First-principles data

compound & system & functional & remark & a$_{iso}$ for ⁶⁹Ga [MHz] & ⁶⁹Ga principal hyperfine coupling (smallest in magnitude) [MHz] & ⁶⁹Ga hyperfine principal value (intermediate in magnitude) [MHz] & ⁶⁹Ga HFC tensor principal value of greatest magnitude [MHz] \\
\hline
non-crystalline Ga-Zn oxide of metal composition Ga:Zn = 2:1 & Ga atom (neighbours O at 1.86, 1.89, 1.95, 1.95 and 1.99 Å; nearest metal Ga at 2.81 Å; 4.81 Å from the defect) at an O vacancy (charge +1; the missing O was bonded to 2 Ga and 1 Zn; nearest metals Zn at 1.9 Å, Ga at 2.1 Å, Ga at 2.3 Å, Ga at 3.5 Å and Zn at 3.8 Å) & DFT-r2SCAN & not checked against measurements; a learned potential made the glass; this method's Ga and In couplings were 30 to 70% too small in two measured radicals; the isotropic part lacks core polarization; this form is never the stable one in HSE06 & 40.5 & 38.0 & 38.3 & 45.1 \\
amorphous Ga2O3 & Ga atom (neighbours O at 1.82, 1.91 and 1.92 Å; nearest metal Ga at 2.84 Å; 2.06 Å from the defect) with the most spin in its sphere at interstitial H (charge 0; as a hydroxyl; nearest metals Ga at 2.1 Å, Ga at 2.4 Å, Ga at 2.6 Å, Ga at 2.9 Å and Ga at 3.4 Å) & LAK on r2SCAN geometries & not checked against measurements; a learned potential made the glass; the isotropic part lacks core polarization; this form is never the stable one in HSE06 & 2905 & 2817 & 2823 & 3074 \\
non-crystalline Ga-Zn oxide of metal composition Ga:Zn = 5:1 & Ga atom (neighbours O at 1.87, 1.88, 1.89 and 1.89 Å; nearest metal Ga at 2.92 Å; 1.98 Å from the defect) at an O vacancy (charge +1; the missing O was bonded to 2 Ga and 1 Zn; nearest metals Ga at 1.9 Å, Ga at 2.0 Å, Zn at 2.5 Å, Ga at 3.0 Å and Ga at 3.2 Å) & LAK on r2SCAN geometries & not checked against measurements; a learned potential made the glass; the isotropic part lacks core polarization; this form is never the stable one in HSE06 & 380 & 357 & 358 & 425 \\
amorphous InGaZnO4 of low density (5.24 g/cm³) & Ga atom (neighbours O at 1.92, 1.94 and 1.96 Å; nearest metal Zn at 3.09 Å; 1.81 Å from the defect) with the most spin in its sphere at an O vacancy holding one H (charge 0; as H on metal; the missing O was bonded to 2 Ga and 1 Zn; nearest metals Ga at 1.8 Å, Ga at 2.0 Å, Zn at 2.3 Å, In at 3.4 Å and In at 3.9 Å) & DFT-r2SCAN & not checked against measurements; a learned potential made the glass; it may ionize in a larger cell; this method's Ga and In couplings were 30 to 70% too small in two measured radicals; the isotropic part lacks core polarization; this form is never the stable one in HSE06 & 3969 & 3903 & 3906 & 4097 \\
amorphous InGaZnO_x (In/Ga/Zn molar ratio 1/3/6) & Ga atom (neighbours O at 1.83, 1.83, 1.86 and 1.89 Å; nearest metal Zn at 2.74 Å; 4.77 Å from the defect) at an O vacancy (charge +1; the missing O was bonded to 2 Ga and 1 Zn; nearest metals Ga at 1.7 Å, Zn at 2.6 Å, Zn at 3.1 Å, Ga at 3.2 Å and Zn at 3.5 Å) & LAK on r2SCAN geometries & not checked against measurements; a learned potential made the glass; the isotropic part lacks core polarization; this form is never the stable one in HSE06 & 84.4 & 81.1 & 81.6 & 90.4 \\
amorphous In-Ga-Zn oxide (In:Ga:Zn = 1:1:2) & Ga atom (neighbours O at 1.82, 1.85 and 1.86 Å; nearest metal Ga at 3.04 Å; 1.89 Å from the defect) with the most spin in its sphere at an O vacancy holding one H (charge 0; as H on metal; the missing O was bonded to 2 Ga and 1 Zn; nearest metals Ga at 1.9 Å, Zn at 2.5 Å, Ga at 2.7 Å, Zn at 3.1 Å and Zn at 3.2 Å) & HSE06 on r2SCAN geometries & not checked against measurements; a learned potential made the glass; this method's Ga and In couplings were 30 to 70% too small in two measured radicals; the isotropic part lacks core polarization; this form is never the stable one in HSE06 & 2113 & 2036 & 2038 & 2266 \\
amorphous InGaZnO_x (In/Ga/Zn molar ratio 1/2/1) & Ga atom (neighbours O at 1.84, 1.91, 1.91 and 1.92 Å; nearest metal In at 3.06 Å; 4.52 Å from the defect) at an O vacancy (charge +1; the missing O was bonded to 1 In, 1 Ga and 1 Zn; nearest metals In at 1.9 Å, Zn at 2.0 Å, Ga at 2.7 Å, Zn at 3.4 Å and Ga at 3.5 Å) & LAK on r2SCAN geometries & not checked against measurements; a learned potential made the glass; it may ionize in a larger cell; the isotropic part lacks core polarization; this form is never the stable one in HSE06 & 68.1 & 66.9 & 67.2 & 70.2 \\
amorphous InGaZnO_x (In/Ga/Zn molar ratio 2/1/1) & Ga atom (neighbours O at 1.81, 1.88 and 1.90 Å; nearest metal Zn at 3.14 Å; 1.75 Å from the defect) with the most spin in its sphere at an O vacancy (charge +1; the missing O was bonded to 1 In and 2 Ga; nearest metals Ga at 1.8 Å, In at 2.0 Å, Ga at 2.2 Å, Zn at 3.4 Å and In at 3.6 Å) & DFT-r2SCAN & not checked against measurements; a learned potential made the glass; this method's Ga and In couplings were 30 to 70% too small in two measured radicals; the isotropic part lacks core polarization; this form is never the stable one in HSE06 & 1706 & 1638 & 1640 & 1840 \\